Calculated properties

Mg substituting for Al at the Σ5 (310)[001] symmetric tilt grain boundary in IrAl with the CsCl structure, solute on the Al site 1.3 Å away from the interface plane, boundary area of 0.85 nm² per solute atom; r²SCAN (remark: not checked against measurements); energy of the segregated solute minus that of the solute on a substitutional site in bulk IrAl: 0.29 eV